Formula	Space group	Method	E_form [eV per atom]
ScRuSb	Pnma	r²SCAN	-0.8